First-principles data

Crystal  Space group  Theory  Magnetization M [Bohr magnetons per atom]
LiRhF₄  P2/c  r²SCAN  0.00
Th2SbAsN2  P-4m2  r2SCAN+rVV10  0.00
Y₂RuSi₂  C2/m  r²SCAN  0.05
GaAlN₂H₄  P3m1  r2SCAN+D4  0.00